Simulation summary

According to rev-vdW-DF2, Bi4As4Se8TeS3 (space group Pm) has a mixing energy relative to BiAsSe2Te and BiAsSe2S in the R-3m structure of 8.970 meV/atom.